MnNiPd<sub>6</sub>S<sub>8</sub> (P2/m), +0.5% uniaxial strain along [100]; DFT-r2SCAN; theoretical E<sub>gap</sub>: 0.0 eV
rocksaline MgMoN<sub>2</sub>, +4.5% shear strain between [11-20] and [0001]; HSE06+BSE; median energy of optical excitations: 4.511 eV
MnNi<sub>6</sub>Sn (P4/mmm); MACE-MPA-0 (machine-learned potential); cell volume per atom: 12 A^3/atom
La3Al15Si5O37 (Cc); SCAN+rVV10 (remark: doubtful: it includes the strain energy of another functional's geometry); formation enthalpy: -3.3 eV atom⁻¹